DFT results

Formula; Case; Functional; Remark; Result
a-In–Ga–Zn–O with cation ratio In:Ga:Zn = 2:3:1; "O atom (bonded to 1 In and 2 Ga; 3.42 Å from the defect) at an O vacancy (charge +2; the missing O was bonded to 1 In and 2 Ga; nearest metals In at 2.0 Å, Ga at 2.3 Å, Ga at 2.5 Å, Ga at 3.5 Å and Ga at 3.7 Å)"; LAK on r2SCAN geometries; "such values missed their lab check; a learned potential made the glass; includes a lasting rearrangement of the glass"; quadrupole coupling C_Q of ¹⁷O 5.53 MHz
amorphous In-Ga oxide (In:Ga = 1:1); O atom (bonded to 1 In and 2 Ga at 1.85 to 2.09 Å), defect-free, quenched sample 7; LAK on r2SCAN geometries; "such values missed their lab check; a learned potential made the glass"; quadrupole coupling C_Q of ¹⁷O 5.32 MHz
amorphous In-Ga oxide (In:Ga = 1:5); O atom (bonded to 1 In and 2 Ga at 1.84 to 2.24 Å), defect-free, quenched sample 8; LAK on r2SCAN geometries; "such values missed their lab check; a learned potential made the glass"; quadrupole coupling C_Q of ¹⁷O 5.15 MHz
a-In-Zn-O (cation ratio In:Zn = 5:1); "O atom (bonded to 2 In and 1 Zn; to 3 In and 1 Zn without the defect; 3.49 Å from the defect) at an O vacancy (charge 0; the missing O was bonded to 3 In and 1 Zn; nearest metals In at 2.1 Å, Zn at 2.1 Å, In at 2.1 Å, In at 2.4 Å and In at 3.8 Å)"; HSE06 on r2SCAN geometries; "such values missed their lab check; a learned potential made the glass; it may ionize in a larger cell"; quadrupole coupling C_Q of ¹⁷O 3.63 MHz
a-In–Ga–Zn–O with cation ratio In:Ga:Zn = 2:1:1; "O atom (neighbours Ga at 1.79 Å (which has 4 O), Ga at 1.89 Å (5 O), In at 2.13 Å (6 O); 3.44 Å from the defect) at an O vacancy holding two H (charge 0; as two H on metals; the missing O was bonded to 1 In, 2 Ga and 1 Zn; nearest metals Ga at 1.7 Å, Zn at 1.8 Å, In at 2.2 Å, Ga at 3.1 Å and In at 3.7 Å)"; HSE06 on r2SCAN geometries; "such values missed their lab check; a learned potential made the glass"; "quadrupole coupling C_Q of ¹⁷O 4.70 MHz; field-gradient asymmetry η 0.38"
a-Ga-Zn-O (cation ratio Ga:Zn = 5:1); "O atom (bonded to 2 Ga and 2 Zn; 3.36 Å from the defect) at interstitial H (charge -1; as a hydroxyl; nearest metals Ga at 2.4 Å, Ga at 2.6 Å, Zn at 2.6 Å, Ga at 2.7 Å and Zn at 2.9 Å)"; LAK on r2SCAN geometries; "such values missed their lab check; a learned potential made the glass; metals trap two of the electrons; includes a lasting rearrangement of the glass; the sign means little, as η is near 1"; quadrupole coupling C_Q of ¹⁷O -2.79 MHz
a-Ga-Zn-O (cation ratio Ga:Zn = 1:1); "O atom (bonded to 2 Ga and 1 Zn; 2.78 Å from the defect) at an O vacancy holding one H (charge -1; as H on metal; the missing O was bonded to 2 Ga and 1 Zn; nearest metals Ga at 1.4 Å, Ga at 2.0 Å, Zn at 2.0 Å, Ga at 3.3 Å and Ga at 3.5 Å)"; HSE06 on r2SCAN geometries; "such values missed their lab check; a learned potential made the glass; metals trap two of the electrons; includes a lasting rearrangement of the glass"; quadrupole coupling C_Q of ¹⁷O 5.67 MHz
a-In–Ga–Zn–O with cation ratio In:Ga:Zn = 3:1:1; "O atom (bonded to 2 In and 1 Zn; 3.23 Å from the defect) at an O vacancy holding one H (charge +1; as H on metal; the missing O was bonded to 2 In and 1 Ga; nearest metals Ga at 1.8 Å, In at 2.1 Å, In at 2.6 Å, In at 3.2 Å and In at 3.7 Å)"; r²SCAN; "such values missed their lab check; a learned potential made the glass; the sign means little, as η is near 1"; "quadrupole coupling C_Q of ¹⁷O 5.10 MHz; field-gradient asymmetry η 0.99"